DFT results

[HSE06] AgIrS₂ [#164]: volume = 18 Å^3/atom